DFT results

SevenNet-0 (machine-learned potential) predicts that Cs2N3Cl (P4/mbm) has a bulk modulus of 14 GPa.
PET-OMat-S (machine-learned potential) gives PtTaGe (Pnma) a bulk modulus of 188 GPa.